Simulation summary

[PBEsol] MgZnO2 in #115: computed band gap = 1.89 eV; vs observed: Mg0.5Zn0.5O (alloy): band gap 4.5 eV (film, metastable solid solution)